First-principles data

gaseous TaCl5(PH3) (name: pentachloro(phosphine)tantalum) was studied in B2GP-PLYP-D3(BJ)//ωB97X-D3(BJ) (remark: not checked against measurements; DFT may falsely share the charge between the ion's pieces), where its adiabatic ionization energy (AIE) with the cation as a loose complex of fragments equals 9.43 eV.

Within r²SCAN+rVV10, perovskite SrTiO3 with 1 Zr for Ti in 4 formula units ((001) film at -2% biaxial strain, space group P4, pseudocubic axes a ≤ b) (remark: not checked against measurements; for one orientation of the dopants; omits the quantum motion that keeps real SrTiO3 non-polar; includes local shifts around the defects) is found to have a mean Ti polar displacement along the a axis of 0.000 Å, an average polar displacement of Ti along b of 0.000 Å and a c component of the average Ti polar displacement of 0.106 Å.

BF₃ adsorbed on the clean p(2×2) Si₀.₅Ge₀.₅(100) surface with buckled dimers (coverage 0.82 per nm², reacted: split into BF2 (on Ge) and F (on Si), 1 B-F bond opened) was studied in rev-vdW-DF2//r²SCAN+rVV10 (remark: the same calculation in r2SCAN+rVV10 missed its lab check; one random arrangement of the alloy; other products may be lower), where its adsorption energy with surface reaction, referenced to the gas-phase molecule (exothermic negative) equals -0.97 eV.

Within transition-state theory on rev-vdW-DF2//r²SCAN+rVV10, tris(acetylacetonato)ruthenium adsorbed on a full inhibitor layer of acetic acid (bound by AcOH + NH2* → C2H3O2* + NH3; 4.3 per nm²), less one molecule per cell, on a-Si₃N₄ with 4.3 NH₂/nm² and 4.3 NH/nm² (cell footprint 1.16 nm²) (remark: not checked against measurements; one patch of a glass that a learned potential made; the slab has a lower form; with estimated vibrations) is found to have an Arrhenius E_a for molecular desorption at 250 °C of 0.94 eV, a log10 of the molecular desorption rate constant in s⁻¹ at 150 °C of 8.0, a log10 of the molecular desorption rate constant in s⁻¹ at 250 °C of 10.2 and a log10 of the molecular desorption rate constant in s⁻¹ at 350 °C of 11.6.

Within LAK on r²SCAN geometries, amorphous In-Ga-Zn oxide (In:Ga:Zn = 5:1:6) (defect-free) (remark: such values missed their lab check; a learned potential made the glass) is found to have an average magnitude of the ¹⁷O quadrupole coupling constant C_Q (mean of 4 melt-quenched structures) of 2.72 MHz, a mean ¹⁷O QCC magnitude (C_Q, lowest of 4 quenched configurations) of 2.49 MHz, an upper end of the range of mean ¹⁷O C_Q magnitudes across 4 quenched samples of 2.86 MHz, a scatter (1σ) of the mean size of the quadrupole coupling C_Q of ¹⁷O (over 4 quenched samples) of 0.17 MHz, a mean size of the quadrupole coupling C_Q of ⁶⁷Zn (mean over 4 quenched samples) of 20.8 MHz and a mean size of the quadrupole coupling C_Q of ⁶⁷Zn (lowest of 4 quenched samples) of 20.4 MHz.

Fluorine at an interstitial site (Fᵢ) in m-ZrO₂ was studied in HSE06, where its shortest F–Zr bond length, q = -1 equals 2.16 Å.

The reaction O-H* + SiMe3Cl + NMe3 → O-SiMe3* + NMe3·HCl (first ligand exchange) on α-cristobalite SiO2(101) with 4.9 single silanols per nm² (1.63 nm² cell) was studied in ωB97M-V//r²SCAN+rVV10 with a CCSD(T) cluster correction (remark: not checked against measurements), where its joint adsorption energy of the two molecules in the pre-reaction state, bound if negative equals -1.44 eV, its reaction energy after desorption of the gaseous product, relative to the separated reactants equals -0.95 eV, its pre-desorption reaction energy, from separated reactants to adsorbed products equals -1.45 eV and its E_des of the gaseous product equals 0.49 eV.

a Si dangling bond (backed by three Si) near the interface of SiO2 on Si0.75Ge0.25(001) strained to Si (0.8 Å into the Si0.75Ge0.25 from interface 2, total charge 0, reaction: Si• + H2O → Si-OH + H) was studied in RPBE (remark: one path at one site in one model; the bonds that change differ from those named; the released atom ends up bonded, not free; the reactants have a lower arrangement; not checked against measurements), where its forward reaction barrier equals 0.91 eV and its reaction energy ΔE_r (E_FS − E_IS) equals 0.11 eV.

A Ga atom (bonded to 4 O; 3.07 Å from the defect) at an O vacancy holding two H (charge +2; as one H on metal and a hydroxyl; the missing O was bonded to 3 Ga; nearest metals Ga at 1.6 Å, Ga at 2.0 Å, Ga at 2.7 Å, Ga at 3.4 Å and Ga at 3.4 Å) in amorphous Ga-Zn mixed oxide with a molar Ga-to-Zn ratio of 2:1 was studied in r²SCAN (remark: such values missed their lab check; a learned potential made the glass; includes a lasting rearrangement of the glass), where its ⁷¹Ga quadrupole coupling C_Q (eQV_zz/h) equals 20.7 MHz and its electric field gradient asymmetry parameter equals 0.65.

An ordered monolayer of the phosphonic acid C2H7O3P (R-PO(OH)2 → RPO3H* + ½ H2, R = ethyl) on clean Mo(110) (areal density 3.58 nm⁻², 1-molecule supercell) was studied in BEEF-vdW on rev-vdW-DF2 geometries (remark: this kind of calculation missed its lab check; such changes were mostly too negative), where its work function shift relative to the uncoated surface equals -1.98 eV.

Within HISS, a Si dangling bond (backed by two N and one O) with added OH near the interface of Si4O5N2 on Si(001) (1.9 Å deep in a-Si₄O₅N₂, measured from interface 1) (remark: one site in one model; the site was built around H, so may be tight; a lower structure may be missing; not checked against measurements) is found to have a binding energy (positive if bound) relative to a free OH radical, charge 0 before and after of 5.73 eV, a binding energy (positive if bound) relative to a free OH radical (Fermi level at the VBM of Si) of 4.44 eV, a binding energy (positive if bound) relative to a free OH radical (Fermi level at mid-gap of Si) of 5.15 eV and a binding energy (positive if bound) relative to a free OH radical (Fermi level at the CBM of Si) of 5.73 eV.

Within transition-state theory on PBEsol with r²SCAN+rVV10's prefactor, a single adatom of Mo on W(110) with one quarter of its top-layer sites taken by Ni (remark: not checked against measurements; the added element's arrangement is assumed; the prefactor is assumed, and may be tenfold off) is found to have an exchange rate per path with a surface atom at 25 °C of 2.8e-12 s⁻¹, an exchange rate per path with a surface atom at 100 °C of 2e-07 s⁻¹, an exchange rate per path with a surface atom at 250 °C of 0.064 s⁻¹ and an exchange rate per path with a surface atom at 400 °C of 73 s⁻¹.

Within rev-vdW-DF2, a 4-layer stack of InSe in AbbA BccB CaaC AccA stacking (site order: bottom to top, uppercase = anion) (remark: not checked against measurements) is found to have a vertical distance between the adjacent surface atomic planes of layers 1 and 2, counted from the bottom of 3.009 Å, a vertical distance between the adjacent surface atomic planes of layers 2 and 3, counted from the bottom of 3.004 Å and a vertical distance between the adjacent surface atomic planes of layers 3 and 4, counted from the bottom of 3.080 Å.

Within rev-vdW-DF2, the reaction Ti(N(CH3)2)3(NH2)(Cp)* → Ti(N(CH3)2)3(Cp)* + NH2* on N/Ti-terminated TiN(100) (remark: this method puts whole depositions too far uphill) is found to have a ΔE_rxn (species adsorbed separately) of 0.38 eV.

Within rev-vdW-DF2, the reaction SiBr2Cl2* → SiBr2Cl* + Cl* on Si-terminated tetragonal WSi2(112) (remark: a lower path, on which other bonds change too, may exist) is found to have a d(Si–Cl) at the transition state for the bond being cleaved of 2.62 Å, an imaginary frequency of the transition state (magnitude, rigid slab) of 118 cm^-1, a net QTAIM charge on the adsorbate in the transition state of -0.62 e and a ZPE correction to the forward barrier of -0.05 eV.

an intermediate of the gas-phase oxidative addition Ru(cymene) + H2 → RuH2(cymene) (triplet, with both the old and the new bonds; cymene: p-cymene) was studied in ωB97X-D3(BJ) (ωB97X-V for some structures), where its S − ΣS(free reactants) at 298 K, 1 bar equals -108.5 J/(mol K).

the third transition state in the aqueous cleavage of the Ta-O bond of TaO(OH)2-OTaO(OH)2 (a cluster model of Ta2O5) by two HF (3 further explicit waters, etchant at 1 mol/L, its parts already together, a path on which the metal first binds the new group; at this point: 2 H transfers) was studied in ωB97M-V/SMD//B3LYP-D4, where its Wiberg bond order between the central Ta and the leaving O equals 0.66, its IAO atomic charge at the Ta centre equals 1.96 e and its net atomic charge of the leaving O from IAO population analysis equals -0.81 e.

Within r²SCAN+rVV10, an N atom (in C9H24HfN3; bonded to 2 C and Hf; accepting an H bond from O) of the adsorbed product of the step O-H* + Hf(NEtMe)4 → O-Hf(NEtMe)3* + HNEtMe on hydroxylated bixbyite In2O3(111), with 3.4 bridging OH per nm² (coverage 0.56 per nm²) (remark: the product may have lower forms) is found to have a minimum N–C bond length of 1.46 Å, a length of the longest nitrogen–carbon bond of 1.47 Å, a N-Hf bond distance of 2.15 Å, a H···acceptor distance of the hydrogen bond accepted from O of 1.68 Å and a Δz above the uppermost heavy atom of the adsorbate-free surface of 1.9 Å.

Within r²SCAN, SrSn₄ (space group Cmcm) (structure optimized with r2SCAN, axes chosen so that b > c > a) is found to have a G/A (ballistic) across (001) of 0.472 ×10¹⁵ S/m², a G/A (ballistic) across (100) of 0.589 ×10¹⁵ S/m², a G/A (ballistic) across (010) of 0.477 ×10¹⁵ S/m², a G/A (ballistic) across (110) of 0.579 ×10¹⁵ S/m², a G/A (ballistic) across (101) of 0.558 ×10¹⁵ S/m² and a G/A (ballistic) across (011) of 0.466 ×10¹⁵ S/m².

An inhibitor layer of acetic acid (bound by AcOH → C2H3O2* + ½ H2) on clean Co(0001) (1.47 nm² supercell, coverage of 0.7 molecules/nm²) was studied in r²SCAN+rVV10, where its covered area fraction (van der Waals spheres) equals 0.11, its maximum opening diameter equals 10.6 Å and its average adsorbate height above the surface (to the top atom of each molecule) equals 4.6 Å.

polar orthorhombic (Pca21) ZrO2 with Sr on 3.12% of the cation sites and compensating vacancies on 1.56% of the O sites ((001) film at +2% biaxial strain, one quasi-random Zr31SrO63 cell, uniform polarization reversal through the tetragonal structure) was studied in HSE06 on r²SCAN+rVV10 geometries (remark: not checked against measurements; the tetragonal structure is no minimum here, so the path may pass by others), where its energy barrier to polarisation reversal, ΔE_b equals 35.4 meV per formula unit.

Within DD-r²SCAN, a fluorine–hydrogen defect pair (F_O–Hᵢ) in zircon-type HfSiO₄ (lowest-energy configuration for each charge state) (remark: the pair may not be bound; not checked against measurements) is found to have a minimum principal component of the elastic dipole tensor, charge state +2, Fermi level at the valence band maximum (positive for expansion) of 2.9 eV, an elastic dipole P_mid (intermediate eigenvalue, positive for outward expansion of the crystal), charge +2, E_F = VBM of 5.2 eV and a largest elastic dipole eigenvalue at charge +2, Fermi energy at the valence-band maximum (positive if the lattice expands) of 8.0 eV.

a neutral Pd atom interacting with a neutral Cd atom in vacuum (most stable electronic state found, E = 0 for the dissociated atoms) was studied in scalar-relativistic Hartree-Fock (remark: not checked against measurements), where its V(r = 1.4 Å) equals 47.42 eV, its V(r = 1.5 Å) equals 31.19 eV, its V(r = 1.6 Å) equals 20.14 eV, its V(r = 1.8 Å) equals 8.124 eV, its V(r = 2 Å) equals 3.023 eV and its V(r = 2.2 Å) equals 0.927 eV.

An O atom (of a hydroxyl; neighbours Zn at 1.92 Å (which has 4 O), Zn at 2.01 Å (4 O), In at 2.45 Å (6 O); H at 0.988 Å; 0.99 Å from the defect) at interstitial H (charge +1; as a hydroxyl; nearest metals Zn at 2.3 Å, Zn at 2.5 Å, Ga at 2.5 Å, In at 2.9 Å and Ga at 3.0 Å) in a-In–Ga–Zn–O with cation ratio In:Ga:Zn = 1:1:2 (convolved with a 1 eV broadening function, energies calibrated on the observed peak of ZnO) was studied in LAK with a full core hole on r²SCAN geometries (remark: such values missed their lab check; a learned potential made the glass), where its oxygen K-edge XAS onset (0.25 Mb cross-section threshold) equals 533.93 eV, its centroid energy of the O K-edge absorption spectrum between 528 and 548 eV equals 539.44 eV, its location of the 1st of 2 maxima in the O K-edge absorption cross-section equals 539.1 eV and its absorption peak position E_peak at the O K edge (peak 2 of 2) equals 546.7 eV.